Computed values

Bi2SbSe3 [P-3m1] / r²SCAN+rVV10 / volume 29.6 Å^3/atom
CsLuO2 [P63/mmc], temperature: 300 / Boltzmann equation in PET-MAD (on a structure that the potential relaxed and DFT didn't) / isotropic average of the lattice thermal conductivity κl at room temperature from MLP-based BTE calculations 8.00 W/(m K) / BTE-calculated κ_latt in the direction of easiest heat flow at room temperature (ML interatomic potential) 9.60 W/(m K) / LTC in the most thermally resistive direction at room temperature from the phonon Boltzmann equation with MLIP force constants 4.90 W/(m K) / κL anisotropy (max/min) at room temperature from the phonon BTE with an ML potential 1.96 / κL,avg (300 K, isotopically pure, BTE, MLIP) 8.00 W/(m K) / average phonon broadening relative to mode frequency at room temperature from the BTE with a machine-learning force field 2.4 %
ZrO(SO4) [I-4m2] / DFT-PBEsol / magnetic moment per atom 0.00 Bohr magnetons per atom
Li2PtSi [P63/mmc] / DFT-r2SCAN / volume 15.2 Å^3/atom